Simulation summary

1. Ba₅I₄Tl (I4/m): r2SCAN plasma energy in r2SCAN 1.80 eV, resistivity at 300 K of a square wire 8 nm wide in r2SCAN 119.8 μΩ cm, phonon-limited resistivity at 77 K by Ziman's formula in r2SCAN 20.99 μΩ cm, Drude lifetime of the electrons at 300 K in r2SCAN 16.6 fs, rise of the phonon-limited resistivity with temperature at 300 K in r2SCAN 0.339 % per K, ratio of the highest to the lowest resistivity by direction in r2SCAN 1.45
2. SiTaZr (Pnma): r2SCAN plasma energy in r2SCAN 3.25 eV, resistivity at 300 K of a square wire 8 nm wide in r2SCAN 35.3 μΩ cm, phonon-limited resistivity at 77 K by Ziman's formula in r2SCAN 4.00 μΩ cm, Drude lifetime of the electrons at 300 K in r2SCAN 14.6 fs, rise of the phonon-limited resistivity with temperature at 300 K in r2SCAN 0.383 % per K, ratio of the highest to the lowest resistivity by direction 2.47
3. Er2Mo2Si2C (C2/m): r2SCAN plasma energy in r2SCAN 2.43 eV, resistivity at 300 K of a square wire 8 nm wide in r2SCAN 66.7 μΩ cm, phonon-limited resistivity at 77 K by Ziman's formula in r2SCAN 4.91 μΩ cm, Drude lifetime of the electrons at 300 K in r2SCAN 20.2 fs, rise of the phonon-limited resistivity with temperature at 300 K in r2SCAN 0.395 % per K, ratio of the highest to the lowest resistivity by direction 1.58
4. HfN₄Ti₄ (I4/m): the bands' velocities (r2SCAN, with PBEsol's spin-orbit correction) plasma energy in r2SCAN 4.08 eV
5. HfLiPd (P4/nmm): the bands' velocities (r2SCAN, with PBEsol's spin-orbit correction) plasma energy in r2SCAN 3.53 eV
6. HfTi2C3 (P-3m1), spin-orbit: if heavy: the bands' velocities (r2SCAN, with PBEsol's spin-orbit correction) plasma energy in r2SCAN 3.68 eV
7. BHoPt₄ (P6/mmm): r2SCAN plasma energy in r2SCAN 4.36 eV, resistivity at 300 K of a square wire 8 nm wide in r2SCAN 23.8 μΩ cm, phonon-limited resistivity at 77 K by Ziman's formula in r2SCAN 6.63 μΩ cm, Drude lifetime of the electrons at 300 K in r2SCAN 8.4 fs, rise of the phonon-limited resistivity with temperature at 300 K in r2SCAN 0.350 % per K, ratio of the highest to the lowest resistivity by direction in r2SCAN 2.83
8. Bi₂LiPd (P3̄m1): the bands' velocities (r2SCAN, with PBEsol's spin-orbit correction) plasma energy in r2SCAN 4.65 eV
9. Ga₃MgPt₃ (R3̄): r2SCAN plasma energy in r2SCAN 3.47 eV, resistivity at 300 K of a square wire 8 nm wide in r2SCAN 51.6 μΩ cm, phonon-limited resistivity at 77 K by Ziman's formula in r2SCAN 5.02 μΩ cm, Drude lifetime of the electrons at 300 K in r2SCAN 14.9 fs, rise of the phonon-limited resistivity with temperature at 300 K 0.354 % per K, ratio of the highest to the lowest resistivity by direction in r2SCAN 1.29
10. Al₂Mo₃Si₄ (C2): r2SCAN plasma energy in r2SCAN 2.64 eV, resistivity at 300 K of a square wire 8 nm wide in r2SCAN 42.1 μΩ cm, phonon-limited resistivity at 77 K by Ziman's formula in r2SCAN 4.46 μΩ cm, Drude lifetime of the electrons at 300 K in r2SCAN 12.6 fs, rise of the phonon-limited resistivity with temperature at 300 K in r2SCAN 0.412 % per K, ratio of the highest to the lowest resistivity by direction 3.23
11. ErNi₂Si₂ (I4/mmm): r2SCAN plasma energy in r2SCAN 5.16 eV, resistivity at 300 K of a square wire 8 nm wide in r2SCAN 19.1 μΩ cm, phonon-limited resistivity at 77 K by Ziman's formula in r2SCAN 2.36 μΩ cm, Drude lifetime of the electrons at 300 K in r2SCAN 11.0 fs, rise of the phonon-limited resistivity with temperature at 300 K in r2SCAN 0.379 % per K, ratio of the highest to the lowest resistivity by direction 1.77
12. CEr₃Se₂ (Immm): r2SCAN plasma energy in r2SCAN 3.97 eV, resistivity at 300 K of a square wire 8 nm wide in r2SCAN 79.0 μΩ cm, phonon-limited resistivity at 77 K by Ziman's formula in r2SCAN 16.72 μΩ cm, Drude lifetime of the electrons at 300 K 4.11 fs, rise of the phonon-limited resistivity with temperature at 300 K in r2SCAN 0.348 % per K, ratio of the highest to the lowest resistivity by direction in r2SCAN 1.78
13. Th3SnC (Cmcm): r2SCAN plasma energy in r2SCAN 3.04 eV, resistivity at 300 K of a square wire 8 nm wide in r2SCAN 48.1 μΩ cm, phonon-limited resistivity at 77 K by Ziman's formula in r2SCAN 12.81 μΩ cm, Drude lifetime of the electrons at 300 K in r2SCAN 8.2 fs, rise of the phonon-limited resistivity with temperature at 300 K 0.354 % per K, ratio of the highest to the lowest resistivity by direction in r2SCAN 3.42
14. MnP-type TeZr (Pnma): the bands' velocities (r2SCAN, with PBEsol's spin-orbit correction) plasma energy in r2SCAN 1.95 eV
15. AuSb (P6₃/mmc), spin-orbit: if heavy: the bands' velocities (r2SCAN, with PBEsol's spin-orbit correction) plasma energy in r2SCAN 7.26 eV
16. Sn₂Zr (Fddd): the bands' velocities (r2SCAN, with PBEsol's spin-orbit correction) plasma energy in r2SCAN 4.62 eV
17. Au₂HfPd (Pmmn): the bands' velocities (r2SCAN, with PBEsol's spin-orbit correction) plasma energy in r2SCAN 4.15 eV
18. AlNTi₂ (P6₃/mmc): r2SCAN plasma energy in r2SCAN 3.94 eV, resistivity at 300 K of a square wire 8 nm wide in r2SCAN 29.0 μΩ cm, phonon-limited resistivity at 77 K by Ziman's formula in r2SCAN 0.95 μΩ cm, Drude lifetime of the electrons at 300 K in r2SCAN 17.6 fs, rise of the phonon-limited resistivity with temperature at 300 K in r2SCAN 0.456 % per K, ratio of the highest to the lowest resistivity by direction 1.51
19. As₄ThY₃ (Cmmm): the bands' velocities (r2SCAN, with PBEsol's spin-orbit correction) plasma energy in r2SCAN 3.72 eV
20. fluorite-type PtSn2 (Fm-3m): the bands' velocities (r2SCAN, with PBEsol's spin-orbit correction) plasma energy in r2SCAN 5.41 eV
21. CHf₃Si (Cmcm): the bands' velocities (r2SCAN, with PBEsol's spin-orbit correction) plasma energy in r2SCAN 4.00 eV
22. Si₅Ta₆ (Ibam): r2SCAN plasma energy in r2SCAN 2.70 eV, resistivity at 300 K of a square wire 8 nm wide in r2SCAN 83.1 μΩ cm, phonon-limited resistivity at 77 K by Ziman's formula in r2SCAN 16.59 μΩ cm, Drude lifetime of the electrons at 300 K in r2SCAN 6.9 fs, rise of the phonon-limited resistivity with temperature at 300 K 0.363 % per K, ratio of the highest to the lowest resistivity by direction in r2SCAN 2.25
23. famatinite-type AsCu₃Se₄: r2SCAN plasma energy in r2SCAN 1.87 eV, resistivity at 300 K of a square wire 8 nm wide in r2SCAN 126.0 μΩ cm, phonon-limited resistivity at 77 K by Ziman's formula 13.03 μΩ cm, Drude lifetime of the electrons at 300 K in r2SCAN 20.0 fs, rise of the phonon-limited resistivity with temperature at 300 K in r2SCAN 0.352 % per K, ratio of the highest to the lowest resistivity by direction in r2SCAN 1.23
24. C₂Nb₂Ta (R3̄m): the bands' velocities (r2SCAN, with PBEsol's spin-orbit correction) plasma energy in r2SCAN 5.03 eV